| Compound | Case | Functional | Remark | Reaction energy (each species adsorbed separately) [eV] |
|---|---|---|---|---|
| N2O(ads) → N2(ads) + O(ads) on acetylacetonate-covered Rh(111) (1.9 ligands/nm²) | 1.57 nm² cell, acac: acetylacetonate | RPBE//rev-vdW-DF2 | not checked against measurements | -2.53 |